First-principles data

FeC₆N₂H₄Br₂ (Pmc2₁) by r2SCAN+rVV10 -> E_exf 18.0 meV/Å^2, exfoliation energy E_exf 36 meV atom⁻¹, monolayer ionization energy 4.26 eV, 1L electron affinity 3.52 eV, layer thickness z_max − z_min from atomic coordinates 9.30 Å
Ba₂Pt₂Al intermetallic (R-3m) by r2SCAN+rVV10 -> E_exf 33.9 meV/Å^2, exfoliation energy E_exf 111 meV atom⁻¹, exfoliation energy for a more favorable stacking order 35.4 meV/Å^2, single-layer electronic density of states at the Fermi energy 0.84 per eV per atom, single-layer work function Φ 2.82 eV